Relaxed structures from a DFT study of HfCp2Me2 adsorbed on W(110), with half a layer of O in threefold hollows (2×1)

They can include metastable forms and reference structures, such as a clean host or a free molecule. Learned potentials proposed many of the starting structures, and made any amorphous part.

A slab (C12H16HfO8W64), relaxed in r2SCAN+rVV10 with the first 32 atoms held:
101
Lattice="10.9511 0 0 -3.6504 10.3248 0 0 0 29" pbc="T T F"
W 0.913 1.291 5
W 3.65 1.291 5
W 6.388 1.291 5
W 9.126 1.291 5
W 0 3.872 5
W 2.738 3.872 5
W 5.476 3.872 5
W 8.213 3.872 5
W -0.913 6.453 5
W 1.825 6.453 5
W 4.563 6.453 5
W 7.301 6.453 5
W -1.825 9.034 5
W 0.913 9.034 5
W 3.65 9.034 5
W 6.388 9.034 5
W 0 0 7.235
W 2.738 0 7.235
W 5.476 0 7.235
W 8.213 0 7.235
W -0.913 2.581 7.235
W 1.825 2.581 7.235
W 4.563 2.581 7.235
W 7.301 2.581 7.235
W -1.825 5.162 7.235
W 0.913 5.162 7.235
W 3.65 5.162 7.235
W 6.388 5.162 7.235
W -2.738 7.744 7.235
W 0 7.744 7.235
W 2.738 7.744 7.235
W 5.476 7.744 7.235
W 0.91 1.295 9.496
W 3.641 1.295 9.47
W 6.387 1.304 9.497
W 9.111 1.303 9.458
W -0.011 3.88 9.499
W 2.718 3.884 9.453
W 5.468 3.883 9.495
W 8.199 3.89 9.459
W -0.922 6.46 9.496
W 1.808 6.464 9.46
W 4.552 6.463 9.501
W 7.279 6.461 9.461
W -1.837 9.036 9.494
W 0.897 9.047 9.469
W 6.371 9.044 9.459
W 3.631 9.055 9.508
W 4.465 2.704 11.631
W 5.366 0.047 11.737
W 10.854 0.094 11.659
W 1.836 2.561 11.707
W 7.311 2.552 11.704
W 9.945 2.663 11.662
W 0.93 5.135 11.716
W 6.4 5.142 11.72
W 3.553 5.245 11.67
W 9.023 5.247 11.666
W -0.001 7.703 11.707
W 5.482 7.72 11.72
W 2.631 7.829 11.664
W 8.108 7.83 11.658
W -0.894 10.316 11.729
W 4.576 10.306 11.709
O 1.336 0.907 12.882
O 6.883 0.927 12.898
O 0.431 3.485 12.869
O 5.91 3.474 12.874
O -0.489 6.058 12.862
O 4.982 6.067 12.874
O -1.413 8.603 12.881
O 4.076 8.649 12.883
C 4.306 0.223 13.793
H -0.39 10.273 13.976
H 1.368 9.744 14.052
H 4.577 1.23 14.154
H 3.58 9.778 15.032
H 1.988 1.953 15.133
H 6.572 2.039 15.188
H -2.283 9.682 15.179
H -0.246 7.799 15.441
H 1.521 7.755 15.453
C 3.163 10.27 15.901
C 2.142 1.287 15.972
C 6.463 1.316 15.985
C 0.641 8.112 16.003
C -1.85 10.239 15.998
Hf 4.315 0.016 16.188
H 0.626 7.57 16.954
C 2.863 9.666 17.141
C 2.724 1.619 17.214
C 5.929 1.554 17.269
C -1.496 9.724 17.265
H 3.014 8.628 17.39
H 3.077 2.597 17.504
H 5.58 2.504 17.642
H -1.629 8.705 17.59
C 5.952 0.328 17.988
C 2.734 0.448 18.019
H 5.635 0.184 19.009
H 3.087 0.381 19.036
